β-Si3N4(0001) slab carrying 6.0 OH and 6.0 NH surface groups per nm², reaction N-H* + Ru(EtCp)(NC4H4) → N-Ru(EtCp)* + pyrrole (Ru(EtCp)(NC4H4) = (ethylcyclopentadienyl)(pyrrolyl)ruthenium), at a gas pressure of 10 Pa, in a 1.50 nm² simulation cell
functional: transition-state theory on HSE06-D3(BJ)//r2SCAN+rVV10
remark: r2SCAN+rVV10 missed its lab check on sticking probabilities; a higher saddle may lie on the way; other bonds change too; the saddle may be that of another motion; the slab has a lower form; with estimated vibrations
log10 of the rate constant from the adsorbed state in s⁻¹ at 250 °C: -0.4

pristine C54-TiSi2(001), reaction Si(nPr)(OMe)3 → Si(nPr)(OMe)2* + OMe* (Si(nPr)(OMe)3 = trimethoxy(propyl)silane), at a gas pressure of 10 Pa, in a 1.57 nm² simulation cell
functional: transition-state theory on rev-vdW-DF2//r2SCAN+rVV10
remark: this method missed its lab check on sticking probabilities; a lower, reacted state exists; includes a rearrangement of the surface; the slab has a lower form
log10 of the rate constant from the adsorbed state in s⁻¹ at 250 °C: 12.3
log10 of the forward rate per site in s⁻¹ at 250 °C, ignoring the reverse reaction: 4.3

clean ruthenium (0001) surface, reaction Ru(tmm)(CO)3 → Ru(tmm)(CO)2* + CO* (Ru(tmm)(CO)3 = tricarbonyl(trimethylenemethane)ruthenium) at a full inhibitor layer of isopropanol (bound by iPrOH → C3H7O* + ½ H2; 3.8 per nm²), at a gas pressure of 10 Pa, in a 1.57 nm² simulation cell
functional: transition-state theory on optB88-vdW//r2SCAN+rVV10
remark: not checked against measurements; from a constrained structure, not a true saddle; the inhibitors move aside, over an unknown barrier; the rate leaves out the wait in a deeper state, so may be far too fast; the top may be a constrained point on the way into the layer; with estimated vibrations
log10 of the rate constant from the adsorbed state in s⁻¹ at 250 °C: -0.4

bare Cu(111), reaction [C6H6N]* + Hf(OiPr)4 → OiPr* + [C6H6N]Hf(OiPr)3 (Hf(OiPr)4 = tetraisopropoxohafnium) at a full inhibitor layer of aniline (bound by aniline → C6H6N* + ½ H2; 5.4 per nm²), less one molecule per cell,, 1.48 nm² cell, gas at 10 Pa
functional: transition-state theory on rev-vdW-DF2//r2SCAN+rVV10
remark: not checked against measurements; a surface atom is drawn up, over an unknown barrier; an inhibitor lifts off the surface, over an unknown barrier; from a constrained structure, not a true saddle; with estimated vibrations
log10 of the rate constant from the adsorbed state in s⁻¹ at 250 °C: -14.7

hydroxylated m-ZrO2(-111) with 4.5 bridging OH/nm², reaction SiMe3(NMe2) → SiMe3* + NMe2* (SiMe3(NMe2) = (dimethylamino)trimethylsilane), at a gas pressure of 10 Pa, in a 1.33 nm² simulation cell
functional: transition-state theory on HSE06-D3(BJ)//r2SCAN+rVV10
remark: r2SCAN+rVV10 missed its lab check on sticking probabilities; includes a rearrangement of the surface; the saddle may be that of another motion; with estimated vibrations
log10 of the rate constant from the adsorbed state in s⁻¹ at 250 °C: -0.8

amorphous Al2O3 with 7.2 OH per nm², reaction Mo(CO)6 → Mo(CO)5* + CO at a full inhibitor layer of hexanethiol (bound by HexSH + OH* → C6H13S* + H2O; 4.5 per nm²), less one molecule per cell,, 1.11 nm² cell, gas at 10 Pa
functional: transition-state theory on HSE06-D3(BJ)//r2SCAN+rVV10
remark: not checked against measurements; from a constrained structure, not a true saddle; one patch of a glass that a learned potential made; the slab has a lower form; with estimated vibrations
log10 of the rate constant from the adsorbed state in s⁻¹ at 250 °C: -13.7

a-HfO2 with a surface OH coverage of 6.7 per nm², reaction O-[C4H12NSi]* + Hf(OtBu)4 → O-Hf(OtBu)3* + [C4H12NSi]OtBu (Hf(OtBu)4 = tetrakis(tert-butoxo)hafnium) at a full inhibitor layer of bis(dimethylamino)dimethylsilane (bound by SiMe2(NMe2)2 + H* → SiC4H12N* + C2H7N; 1.7 per nm²), less one molecule per cell,, at a gas pressure of 10 Pa, in a 1.19 nm² simulation cell
functional: transition-state theory on HSE06-D3(BJ)//r2SCAN+rVV10
remark: not checked against measurements; crowded by its periodic images; from a constrained structure, not a true saddle; one patch of a glass that a learned potential made; with estimated vibrations
log10 of the rate constant from the adsorbed state in s⁻¹ at 250 °C: -5.0

(101) face of α-cristobalite (SiO2) bearing 4.9 single silanol groups per square nanometer, reaction O-[C3H9Si]* + Ru(EtCp)2 → O-Ru(EtCp)* + [C3H9Si]EtCp (Ru(EtCp)2 = bis(ethylcyclopentadienyl)ruthenium) at a full inhibitor layer of (dimethylamino)trimethylsilane (bound by SiMe3(NMe2) + H* → SiC3H9* + C2H7N; 2.5 per nm²), less one molecule per cell,, at a gas pressure of 10 Pa, in a 1.63 nm² simulation cell
functional: transition-state theory on optB88-vdW//r2SCAN+rVV10
remark: not checked against measurements; a higher saddle may lie on the way; from a constrained structure, not a true saddle; with estimated vibrations
log10 of the rate constant from the adsorbed state in s⁻¹ at 250 °C: -22.7

a-TiO2 with a surface OH coverage of 4.1 per nm², reaction O-H* + Ru(EtCp)2 → O-Ru(EtCp)* + EtCpH (Ru(EtCp)2 = bis(ethylcyclopentadienyl)ruthenium) at a full inhibitor layer of aniline (bound by aniline + OH* → C6H6N* + H2O; 2.7 per nm²), at a gas pressure of 10 Pa, in a 1.46 nm² simulation cell
functional: transition-state theory on rev-vdW-DF2//r2SCAN+rVV10
remark: not checked against measurements; one patch of a glass that a learned potential made; with estimated vibrations
log10 of the rate constant from the adsorbed state in s⁻¹ at 250 °C: -12.0

clean TiN(100), reaction Ru(dmbd)(CO)3 → Ru(CO)3* + dmbd* (Ru(dmbd)(CO)3 = tricarbonyl(2,3-dimethylbutadiene)ruthenium) at a full inhibitor layer of butanal (bound by butanal → C4H7O* + ½ H2; 5.6 per nm²), at a gas pressure of 10 Pa, in a 1.78 nm² simulation cell
functional: transition-state theory on optB88-vdW//r2SCAN+rVV10
remark: not checked against measurements; from a constrained structure, not a true saddle; the inhibitors move aside, over an unknown barrier; with estimated vibrations
log10 of the rate constant from the adsorbed state in s⁻¹ at 250 °C: -41.9

amorphous WO3 slab with a surface OH density of 4.1 per nm², modeling the native oxide on tungsten, reaction O-[C3H9Si]* + Ru(EtCp)2 → O-Ru(EtCp)* + [C3H9Si]EtCp (Ru(EtCp)2 = bis(ethylcyclopentadienyl)ruthenium) at a full inhibitor layer of (dimethylamino)trimethylsilane (bound by SiMe3(NMe2) + H* → SiC3H9* + C2H7N; 2.7 per nm²), less one molecule per cell,, at a gas pressure of 10 Pa, in a 1.46 nm² simulation cell
functional: transition-state theory on optB88-vdW//r2SCAN+rVV10
remark: not checked against measurements; from a constrained structure, not a true saddle; one patch of a glass that a learned potential made; with estimated vibrations
log10 of the rate constant from the adsorbed state in s⁻¹ at 250 °C: -41.8

wurtzite CoO(0001) with 5.7 bridging OH per nm² (a model of cobalt's native oxide), reaction MoCl5 → MoCl4* + Cl* at a full inhibitor layer of acetylacetone (enol) (bound by Hacac + OH* → C5H7O2* + H2O; 2.8 per nm²), less one molecule per cell,, 1.40 nm² cell, gas at 10 Pa
functional: transition-state theory on optB88-vdW//r2SCAN+rVV10
remark: not checked against measurements; its electronic state is in doubt; this method nearly closes the oxide's gap; with estimated vibrations
log10 of the rate constant from the adsorbed state in s⁻¹ at 400 °C: 5.4

clean tungsten (110) surface, reaction Mo(NtBu)2(NMe2)2 → Mo(NtBu)(NMe2)2* + NtBu* (Mo(NtBu)2(NMe2)2 = bis(tert-butylimido)bis(dimethylamido)molybdenum) at a full inhibitor layer of (dimethylamino)trimethylsilane (bound by SiMe3(NMe2) → SiC5H14N* + ½ H2; 2.0 per nm²), at a gas pressure of 10 Pa, in a 1.48 nm² simulation cell
functional: transition-state theory on rev-vdW-DF2//r2SCAN+rVV10
remark: not checked against measurements; from a constrained structure, not a true saddle; its electronic state is in doubt; the inhibitors move aside, over an unknown barrier; with estimated vibrations
log10 of the rate constant from the adsorbed state in s⁻¹ at 250 °C: -46.7

AlN(0001), with NH2 on three in four of the top Al atoms and NH3 on the rest, carrying the product of Ru(tmm)(CO)3 → Ru(tmm)(CO)2* + CO, reaction Ru(tmm)(CO)2* + H2 → RuH(CO)2(tmm·H)* (and then RuC6H8O2 leaves to the gas), at a gas pressure of 10 Pa, in a 1.00 nm² simulation cell
functional: transition-state theory on optB88-vdW//r2SCAN+rVV10
remark: not checked against measurements; the polar slab has an unscreened field; the precursor's own reaction is doubtful; the saddle may be that of another motion
log10 of the rate constant from the adsorbed state in s⁻¹ at 250 °C: 3.5

a-InGaZnO4 with a surface OH coverage of 6.9 per nm², reaction MoO2Cl2 → MoO2Cl* + Cl* at a full inhibitor layer of aniline (bound by aniline + OH* → C6H6N* + H2O; 4.3 per nm²), at a gas pressure of 10 Pa, in a 1.16 nm² simulation cell
functional: transition-state theory on rev-vdW-DF2//r2SCAN+rVV10
remark: not checked against measurements; an unconfirmed saddle; one patch of a glass that a learned potential made; the slab has a lower form; with estimated vibrations
log10 of the rate constant from the adsorbed state in s⁻¹ at 400 °C: 6.9

clean cobalt (0001) surface, reaction [C6H17N2Si]* + HfCl4 → Cl* + [C6H17N2Si]HfCl3* at a full inhibitor layer of bis(dimethylamino)dimethylsilane (bound by SiMe2(NMe2)2 → SiC6H17N2* + ½ H2; 0.7 per nm²), at a gas pressure of 10 Pa, in a 1.47 nm² simulation cell
functional: transition-state theory on optB88-vdW//r2SCAN+rVV10
remark: not checked against measurements; from a constrained structure, not a true saddle; with estimated vibrations
log10 of the rate constant from the adsorbed state in s⁻¹ at 250 °C: -3.5